- tetragonal HfZr2GeO8 (space group I-4), (001) biaxial strain, ε = +1%: DFT (PBEsol) lattice parameter a 5.042 Å, unit-cell parameter c 10.34 Å, density 7.093 g cm⁻³, average nearest-neighbor distance 1.952 Å, shortest Zr–neighbor distance in the first coordination shell 2.051 Å, first-shell Zr bond distance (max.) 2.245 Å
- trigonal ordered Zr0.5Hf0.5Mo2N3 (space group P-3m1), uniaxially strained by -2% along [0001]: DFT (PBEsol) lattice parameter a 2.911 Å, unit-cell parameter c 16.89 Å, density 9.884 g cm⁻³, average nearest-neighbor distance 2.175 Å, shortest Hf–neighbor distance in the first coordination shell 2.227 Å, first-shell Hf bond distance (max.) 2.227 Å